First-principles data

vdW-DF-C09 predicts that the P_As defect in AgIn3As2S2 [P-4m2] (1 out of 8) (remark: doubtful: it includes the strain energy of another functional's geometry) has a substitution energy of 0.02 eV. PET-OMat-S (machine-learned potential) predicts that Ga substituting for Ag in PtAg3 [Pm-3m] (1 in 24) has a substitution energy of -0.98 eV. PBEsol+D3 predicts that the S_Sb defect in Ba2HgSbBi [Cmc2_1] (1 out of 6) (remark: doubtful: it includes the strain energy of another functional's geometry) has a substitution energy of -1.52 eV. r2SCAN predicts that the As_Ge defect (next to 4 Si) in SiGe [P-4m2] (1 out of 32) (remark: doubtful) has a substitution energy of 0.45 eV. rVV10 gives the I_Se defect in 2Ha-tantalum diselenide (1 out of 16) a substitution energy of -0.20 eV. rVV10 predicts that Pb substituting for Sb (3-fold site) in stibnite Sb2S3 [Pnma] (1 in 16) has a substitution energy of 0.24 eV. SCAN+rVV10 predicts that the Bi_Sn defect in SnPtO4 [P2/m] (1 out of 4) (remark: doubtful: it includes the strain energy of another functional's geometry) has a substitution energy of 3.28 eV. r²SCAN+rVV10 gives the B_Ge defect (site 9 of 12) in SnGe12Si3 [Pm] (1 out of 24) (remark: doubtful: it includes the strain energy of another functional's geometry) a substitution energy of 0.91 eV.